DFT results

Within r2SCAN meta-GGA, N1 O2 Y1 Zr1 [Pna2_1] is found to have a formation enthalpy of -3.1 eV/atom.